Cd incorporated on the Ag sublattice (4-fold site) in Ba2Ag3GaSn4 (space group No. 115) (1 in 12) was studied in DFT (r2SCAN), where its density of states within about 0.4 eV of the Fermi level equals 0.369 states/eV per atom.
Al4AsSb3 (space group No. 121) was studied in DFT (LDA), where its calculated band gap equals 1.0 eV.
Within MGGAC, Ca4Au2Ge(10-11) (space group No. 166) (8.6 Å film) is found to have a work function of 2.7 eV.
Sn incorporated on the In sublattice (site 2 of 3) in indium monotelluride (space group No. 12) (1 in 18) was studied in rVV10 (remark: doubtful), where its substitution energy equals 0.5 eV.
Within DFT (PBEsol), Y2RuFe3 (space group No. 194) is found to have an elastic constant C13 of 92.72 GPa, an elastic constant C33 of 202.7 GPa, an elastic constant C44 of 35.25 GPa, a largest spin moment on one atom of 1.742 μB, a Poisson's ratio (Hill average) of 0.346 and a longitudinal speed of sound in a polycrystal of 4.801 km/s.
Within PBEsol+U, tetragonal PbTiO3 (space group P4mm) is found to have a calculated widest gap near the Fermi level of 2.228 eV and a calculated gap between filled and empty levels of 2.228 eV.
A neutral missing Y atom (next to 4 Mg and 8 Y) in CaMgY2 (space group No. 99) (32-atom cell) was studied in DFT (PBEsol), where its density of states within about 0.4 eV of the Fermi level equals 1.310 states/eV per atom.
Within DFT (PBEsol), SrCaPtAl(11-20) (space group No. 160) (10.8 Å film) is found to have a work function of 3.1 eV.
Pb3S2Se(010) (space group No. 11) (12.0 Å film) was studied in DFT (r2SCAN), where its electron affinity equals 3.0 eV.
Within PET-MAD-S 1.6 (machine-learned potential), In3Ga2Te5 (space group C2/m) is found to have a shear modulus (Hill average) of 19.98 GPa, a Young's modulus (Hill average) of 51.34 GPa and a Poisson's ratio (Hill average) of 0.285.
silver metaborate(001) (space group No. 15) (9.5 Å film) was studied in HSE12, where its calculated smallest direct gap equals 4.033 eV.
A neutral Si-on-Au antisite in Mn4AuSiC2 (space group P-6m2) (32-atom cell, from the pure elements) was studied in DFT (r2SCAN), where its defect formation energy equals 0.4 eV.